| Crystal | Space group | Case | Method | Remark | Elastic tensor component C44 [GPa] |
|---|---|---|---|---|---|
| tetragonal Zn₂PbSe₄ | I4̄2m | lattice fixed to that of Zn₂SnSe₄ | DFT (PBEsol) | doubtful: differences from other cells or methods may come from unequal k-meshes, smearings or other settings | 25.78 |